At the DD-PBE0 on HSE06 geometries level, a complex of a C substitutional and a S substitutional in diamond-cubic Ge in Fd-3m (at the measured lattice, charge +1, spin 1/2, about C3v symmetry, nucleus: Ge with 4 Ge at 2.45 Å, 5.76 Å from the atom with the most spin, mean of 3 alike) (remark: the isotropic part lacks core polarization) shows an isotropic ⁷³Ge hyperfine constant of -3.49 MHz and a ⁷³Ge dipolar hyperfine constant T (A∥ = a_iso + 2T) of -0.88 MHz.